{"formula": "GaSe", "case": "substitutional Hg impurity at the Ga site (Hg_Ga) in a sheet, under -1% of biaxial strain in its plane, 5.56% Hg", "xc": "PBE+D3(BJ)", "total magnetization of the cell [μB]": 0.979, "max. atomic spin moment ms [μB]": 0.085}
{"formula": "SnCs₂Br₂I₄(110) slab", "sg": "Imm2, No. 44", "case": "19.8 Å film", "xc": "GGA-PBEsol", "surface energy per unit area [J m-2]": 0.1}
{"formula": "GeBi₂SeTe₃", "sg": "R3m, No. 160", "case": "2D sheet, 2 layers", "xc": "rev-vdW-DF2", "average nearest-neighbor distance ⟨dNN⟩ [Å]": 2.976, "thickness between the outermost atoms [Å]": 24.51, "mean layer spacing [Å]": 13.45}
{"formula": "GeSb₂Se₂Te₂", "sg": "R3m, No. 160", "xc": "rev-vdW-DF2", "lattice parameter along the a axis [Å]": 4.163, "lattice parameter c [Å]": 39.85}